{"compound": "monolayer WS2 supported by a polar CuGaP2Se6 monolayer", "system": "2×2 on 1×1 cells, the polar layer strained to fit, the polar layer's dipole towards WS2, which lies on its side with the Cu", "method": "r2SCAN+rVV10", "remark": "not checked against measurements", "valence band maximum relative to the vacuum above (at Γ in the supercell's folded zone) [eV]": -5.727, "wavefunction weight on layer 1 from the bottom at the valence band edge E_v [%]": 100, "wavefunction weight on layer 2 from the bottom at the valence band edge E_v [%]": 0.00, "E_C(supercell Γ) − E_vac(top) [eV]": -4.421, "wavefunction weight on layer 1 from the bottom at the conduction band edge E_c [%]": 95, "wavefunction weight on layer 2 from the bottom at the conduction band edge E_c [%]": 5}
{"compound": "4-layer WS2 with AbA BcB AbA BaB stacking", "system": "sites lettered from the bottom, anions in capitals", "method": "optB86b-vdW", "remark": "not checked against measurements", "E_VBM − E_vac (top side) [eV]": -5.325, "conduction band minimum relative to the top vacuum level [eV]": -4.184}
{"compound": "vertical stack of 4 MoS2 monolayers in the order AbA/CaC/AcA/CbC", "system": "sites lettered from the bottom, anions in capitals", "method": "HSE06 on r2SCAN+rVV10 geometries", "remark": "not checked against measurements", "Γ-point valence band edge referenced to the upper vacuum level [eV]": -5.826, "wavefunction weight on layer 1 from the bottom at the valence band edge E_v [%]": 12, "wavefunction weight on layer 2 from the bottom at the valence band edge E_v [%]": 38, "wavefunction weight on layer 3 from the bottom at the valence band edge E_v [%]": 38, "wavefunction weight on layer 4 from the bottom at the valence band edge E_v [%]": 12, "vacuum-aligned CBM at K (top-side vacuum reference) [eV]": -4.268}
{"compound": "a 4-layer stack of MoSe2 in AbA CaC BcB CbC stacking", "system": "sites lettered from the bottom, anions in capitals", "method": "DFT (LDA)", "remark": "not checked against measurements", "E_VBM − E_vac (top side) [eV]": -5.135, "conduction band minimum relative to the top vacuum level [eV]": -4.312}